First-principles data

formula	symmetry	case	method	remark	result
Fe<sub>3</sub>P<sub>2</sub>O<sub>10</sub>	C2/m	under uniaxial strain of +1% in the [100] direction	PBE	-	electronic density of states near the Fermi level (within about 0.4 eV) 0.320 states/eV per atom; spin polarisation of the electronic states near the Fermi level -30.91 %; maximum local spin moment 3.879 Bohr magnetons; strain energy 0.239 meV per atom; tension-positive uniaxial stress 0.929 GPa
WMoTa2S8	P3m1	at 1 GPa	rev-vdW-DF2	doubtful	electronic density of states near the Fermi level (within about 0.4 eV) 0.316 states/eV per atom
Bi<sub>2</sub>Se	P-3m1	under biaxial strain of -1.2% in the (10-10) plane	PBEsol	doubtful	electronic density of states near the Fermi level (within about 0.4 eV) 0.447 states/eV per atom
TaNb2P3	Cm	Cm order with 50% unlike pairs	PBE	-	electronic density of states near the Fermi level (within about 0.4 eV) 0.235 states/eV per atom